DFT results

* Bi5SbTe4S5 (Cm): r2SCAN+D3(BJ) average volume per atom 30.0 Å³ per atom
* hexagonal LiO (P63/mmc), Cr substituting for Li (site 1 of 2), 1 in 36: r2SCAN+rVV10 total magnetization of the cell 1 μ_B, maximum site-projected spin moment 2.104 μ_B
* orthorhombic Fr2CdSe2 (francium cadmium selenide) (Ibam), neutral V_Se center, calculated in a cell of 30 atoms: r2SCAN+D3(BJ)-ATM theoretical largest eigenvalue gap in the neighborhood of the Fermi level 1.402 eV, theoretical electronic gap between occupied and empty levels 1.402 eV
* orthorhombic titanium monosilicide (Cmmm): HSEsol theoretical electronic band gap 0.00 eV; vs measured: TiSi (Pnma): band gap 0 eV (metallic, no gap)
* tetragonal YPt3As (yttrium platinum arsenide) (I4mm), (100) surface, thickness t = 6.0 Å: r²SCAN surface energy σ 1.46 J m-2
* monoclinic ordered In0.6Ga0.4Te (C2/m), Sb_In center (site 1 of 2), with 16.7% antimony: r2SCAN+SOC electronic density of states near the Fermi level (within about 0.4 eV) 0.394 states/eV per atom
* HfFeRhAl intermetallic, (110) thin film, around 9 angstroms thick, outermost aluminum swapped out for gallium: HSE12 theoretical electronic band gap 0.00 eV
* hexagonal Bi1 P1 Ti2 (P63/mmc): r²SCAN a-axis lattice constant 3.677 angstrom, c 12.85 angstrom, ρ_calc 7.410 g/cm3, average distance from each atom to its closest neighbor 2.565 angstrom, closest atom–atom distance 2.451 angstrom
* monoclinic ordered Y6Si0.5Ge0.5Te3Se2 (C2/m): GGA-PBEsol electronic density of states near the Fermi level (within about 0.4 eV) 0.398 states/eV per atom, highest Γ-point phonon frequency of the simulation cell 332.5 cm⁻¹, energy of mixing ΔE_mix (reference states: Y6SiTe3Se2 and Y6GeTe3Se2, both in space group C2/m) -0.077 meV per atom
* trigonal F4 Fe3 Mn1 Se4 (P3m1): SevenNet-l3i5 (machine-learned potential) (remark: doubtful: it includes the strain energy of another functional's geometry) energy of mixing ΔE_mix (reference states: MnSeF and FeSeF, both in space group P3m1) 2.358 meV per atom
* cubic potassium hexabromoiridate, (111) surface, thickness t = 17.6 Å: HSE (remark: doubtful: the cells may be in different spin or electronic states, so their differences needn't come from the stated change) electronic density of states near the Fermi level (within about 0.2 eV) 0.693 states/eV per atom
* hexagonal Co2Al5 intermetallic (P63/mmc), Mo_Al center (next to 6 Al and 6 Co), 1 out of 20: WC electronic density of states near the Fermi level (within about 0.4 eV) 0.380 states/eV per atom
* cubic TiAuAl intermetallic (F-43m): PET-OMAD-S (machine-learned potential) (remark: without LO-TO splitting) top zone-centre optical mode 283 cm⁻¹
* trigonal ordered Cd0.5Hg0.5Te (P3m1), (11-20) surface, thickness t = 11.5 Å: r²SCAN E_vac − E_CBM 4.12 eV
* cubic LiNbFeSn intermetallic (F-43m): GGA-PBEsol (remark: without LO-TO splitting) top zone-centre optical mode 462 cm⁻¹
* hexagonal manganese disulphide (P63mc): r2SCAN+rVV10 magnetic moment per atom 1.00 μ_B/atom
* monoclinic Zr2VN2 (zirconium vanadium nitride) (C2/m), (110) surface, thickness t = 12.3 Å: BEEF-vdW (remark: doubtful: it includes the strain energy of another functional's geometry) surface energy σ 2.60 J m-2
* tetragonal Zr2PdAu3 intermetallic (P4mm), Li_Pd center, 1 out of 4: r²SCAN a-axis lattice constant 3.555 angstrom, c 8.707 angstrom, mean distance between the dopant and its 10 nearest neighbours 2.868 angstrom, lattice volume change on a per-atom basis 0.110 %
* monoclinic Cu1 Ge1 In1 Se4 (C2): SOGGA11-X theoretical electronic band gap 3.58 eV; vs measured: Cu1 Ge1 In1 Se4 (tetragonal): band gap 1.3 eV
* orthorhombic LiCaSb (lithium calcium antimonide) (Pnma), (001) surface, thickness t = 16.4 Å: HSE ionization energy 2.84 eV
* hexagonal ScCu5 intermetallic (P6/mmm), Pd_Cu center (6-fold site), with 3.33% palladium: r²SCAN a-axis lattice constant 4.839 angstrom, c 4.078 angstrom, mean distance between the dopant and its 6 nearest neighbours 2.528 angstrom, lattice volume change on a per-atom basis 0.815 %
* trigonal Hf3VAl2C2 (hafnium vanadium aluminum carbide) (P3m1): r²SCAN theoretical electronic band gap 0.00 eV
* orthorhombic copper(II) metasilicate (Pmma), Bi_Si center, 1 out of 6: r2SCAN+rVV10 (remark: not the ground state) maximum site-projected spin moment 0.718 μ_B
* La8GeTe4S3 (R-3m), neutral Te interstitial, 32-atom cell, from the pure elements: optPBE-vdW (remark: doubtful: it includes the strain energy of another functional's geometry) ΔEf 1.39 eV